{"compound": "K5BrCl4", "space_group": "R-3m", "method": "r2SCAN+rVV10", "average QTAIM charge of K [e]": 0.85, "average QTAIM charge of Br [e]": -0.83, "average QTAIM charge of Cl [e]": -0.85}
{"compound": "ZnRhMnCr", "space_group": "F-43m", "method": "DFT (r2SCAN)", "average QTAIM charge of Cr [e]": 0.58, "average QTAIM charge of Mn [e]": 0.46, "average QTAIM charge of Rh [e]": -1.08, "average QTAIM charge of Zn [e]": 0.03}
{"compound": "AuIr5Y6", "space_group": "Cmmm", "method": "DFT (r2SCAN)", "average QTAIM charge of Y [e]": 1.70, "average QTAIM charge of Ir [e]": -1.77, "average QTAIM charge of Au [e]": -1.36}
{"compound": "ZnMn2CrN", "space_group": "P4/mmm", "method": "DFT (r2SCAN)", "average QTAIM charge of Cr [e]": 0.75, "average QTAIM charge of Mn [e]": 0.73, "average QTAIM charge of Zn [e]": -0.50, "average QTAIM charge of N [e]": -1.70}
{"compound": "ZrPbAg2Cl8", "space_group": "P-1", "method": "r2SCAN+rVV10", "average QTAIM charge of Ag [e]": 0.61, "average QTAIM charge of Pb [e]": 1.36, "average QTAIM charge of Zr [e]": 2.44, "average QTAIM charge of Cl [e]": -0.63}
{"compound": "Ag5GeTe6", "space_group": "C2/m", "method": "r2SCAN+rVV10", "average QTAIM charge of Ag [e]": 0.18, "average QTAIM charge of Ge [e]": 0.42, "average QTAIM charge of Te [e]": -0.22}
{"compound": "Sn2La5O12", "space_group": "C2/m", "method": "DFT (r2SCAN)", "average QTAIM charge of La [e]": 2.17, "average QTAIM charge of Sn [e]": 2.52, "average QTAIM charge of O [e]": -1.32}
{"compound": "AlPtTm", "space_group": "Pnma", "method": "DFT (r2SCAN)", "average QTAIM charge of Tm [e]": 1.63, "average QTAIM charge of Pt [e]": -3.21, "average QTAIM charge of Al [e]": 1.57}
{"compound": "SnSr2Cs3Br9", "space_group": "P-3m1", "method": "r2SCAN+rVV10", "average QTAIM charge of Cs [e]": 0.89, "average QTAIM charge of Sr [e]": 1.56, "average QTAIM charge of Sn [e]": 1.23, "average QTAIM charge of Br [e]": -0.78}
{"compound": "IrAgCsF6", "space_group": "C2", "method": "DFT (r2SCAN)", "average QTAIM charge of Cs [e]": 0.96, "average QTAIM charge of Ag [e]": 0.81, "average QTAIM charge of Ir [e]": 2.15, "average QTAIM charge of F [e]": -0.65}
{"compound": "Cs4Mg2PbSn", "space_group": "Amm2", "method": "DFT (r2SCAN)", "average QTAIM charge of Cs [e]": 0.66, "average QTAIM charge of Mg [e]": 1.01, "average QTAIM charge of Pb [e]": -2.29, "average QTAIM charge of Sn [e]": -2.37}
{"compound": "Mg2PtIrO8", "space_group": "Cmmm", "method": "DFT (r2SCAN)", "average QTAIM charge of Mg [e]": 1.77, "average QTAIM charge of Pt [e]": 1.92, "average QTAIM charge of Ir [e]": 2.36, "average QTAIM charge of O [e]": -0.98}
{"compound": "AgRuLa2C", "space_group": "P4/mmm", "method": "DFT (r2SCAN)", "average QTAIM charge of La [e]": 1.51, "average QTAIM charge of Ru [e]": -0.53, "average QTAIM charge of Ag [e]": -1.04, "average QTAIM charge of C [e]": -1.45}
{"compound": "Nb2Cr4Ga3C3", "space_group": "C2/c", "method": "DFT (r2SCAN)", "average QTAIM charge of Nb [e]": 1.41, "average QTAIM charge of Cr [e]": 0.93, "average QTAIM charge of Ga [e]": -0.52, "average QTAIM charge of C [e]": -1.65}
{"compound": "VCrO5", "space_group": "Pnma", "method": "r2SCAN+U", "average QTAIM charge of Cr [e]": 2.23, "average QTAIM charge of V [e]": 2.23, "average QTAIM charge of O [e]": -0.89}
{"compound": "A15 Mo3Si", "method": "DFT (r2SCAN)", "average QTAIM charge of Mo [e]": 0.21, "average QTAIM charge of Si [e]": -0.62}
{"compound": "BiSb11", "space_group": "Cm", "method": "r2SCAN+rVV10", "average QTAIM charge of Bi [e]": 0.17, "average QTAIM charge of Sb [e]": -0.02}
{"compound": "AlZnV6", "space_group": "Amm2", "method": "DFT (r2SCAN)", "average QTAIM charge of V [e]": 0.19, "average QTAIM charge of Zn [e]": -0.83, "average QTAIM charge of Al [e]": -0.33}
{"compound": "Pt4Pd8La", "space_group": "I4/mmm", "method": "DFT (r2SCAN)", "average QTAIM charge of La [e]": 1.77, "average QTAIM charge of Pd [e]": -0.06, "average QTAIM charge of Pt [e]": -0.33}
{"compound": "Ga2CuBa2", "space_group": "C2/m", "method": "DFT (r2SCAN)", "average QTAIM charge of Ba [e]": 1.07, "average QTAIM charge of Cu [e]": -0.55, "average QTAIM charge of Ga [e]": -0.79}
{"compound": "ZnPdSc", "space_group": "P-62m", "method": "DFT (r2SCAN)", "average QTAIM charge of Sc [e]": 1.60, "average QTAIM charge of Pd [e]": -1.41, "average QTAIM charge of Zn [e]": -0.19}
{"compound": "CuRuHfSc", "space_group": "P4mm", "method": "DFT (r2SCAN)", "average QTAIM charge of Sc [e]": 1.52, "average QTAIM charge of Hf [e]": 1.50, "average QTAIM charge of Ru [e]": -1.75, "average QTAIM charge of Cu [e]": -1.27}
{"compound": "TcGd6O12", "space_group": "R-3", "method": "DFT (r2SCAN)", "average QTAIM charge of Gd [e]": 2.15, "average QTAIM charge of Tc [e]": 2.56, "average QTAIM charge of O [e]": -1.29}
{"compound": "Zr8Ge2C3N3", "space_group": "P-3m1", "method": "DFT (r2SCAN)", "average QTAIM charge of Zr [e]": 1.81, "average QTAIM charge of Ge [e]": -1.18, "average QTAIM charge of C [e]": -2.06, "average QTAIM charge of N [e]": -1.97}
{"compound": "RhHg2AgF8", "space_group": "P2/m", "method": "r2SCAN+rVV10", "average QTAIM charge of Ag [e]": 0.82, "average QTAIM charge of Hg [e]": 1.34, "average QTAIM charge of Rh [e]": 1.69, "average QTAIM charge of F [e]": -0.65}
{"compound": "Mn5Zr2B4", "space_group": "Fmmm", "method": "DFT (r2SCAN)", "average QTAIM charge of Zr [e]": 1.65, "average QTAIM charge of Mn [e]": 0.18, "average QTAIM charge of B [e]": -1.05}
{"compound": "CdTl3K3I8", "space_group": "R-3m", "method": "r2SCAN+rVV10", "average QTAIM charge of K [e]": 0.83, "average QTAIM charge of Tl [e]": 0.60, "average QTAIM charge of Cd [e]": 0.93, "average QTAIM charge of I [e]": -0.65}
{"compound": "Mo2WTa", "space_group": "Immm", "method": "DFT (r2SCAN)", "average QTAIM charge of Ta [e]": 0.66, "average QTAIM charge of W [e]": -0.45, "average QTAIM charge of Mo [e]": -0.11}
{"compound": "TiFeAs", "space_group": "P4/nmm", "method": "DFT (r2SCAN)", "average QTAIM charge of Ti [e]": 1.31, "average QTAIM charge of Fe [e]": 0.18, "average QTAIM charge of As [e]": -1.50}
{"compound": "Ga4Pt3La", "space_group": "P4/mmm", "method": "DFT (r2SCAN)", "average QTAIM charge of La [e]": 1.70, "average QTAIM charge of Pt [e]": -1.37, "average QTAIM charge of Ga [e]": 0.61}
{"compound": "Ca(OH)Cl·4H2O", "space_group": "P-1", "method": "r2SCAN+rVV10", "average QTAIM charge of Ca [e]": 1.67, "average QTAIM charge of O [e]": -1.28, "average QTAIM charge of H [e]": 0.62, "average QTAIM charge of Cl [e]": -0.78}
{"compound": "MgCu2K2Cl6", "space_group": "C2/m", "method": "r2SCAN+rVV10", "average QTAIM charge of K [e]": 0.87, "average QTAIM charge of Cu [e]": 0.59, "average QTAIM charge of Mg [e]": 1.74, "average QTAIM charge of Cl [e]": -0.78}